DFT results

With DFT-LDA, we obtain for scandium gallium telluride (Sc5GaTe4) (space group #87) (at 0.5 GPa) a computed bandgap of 0.00 eV.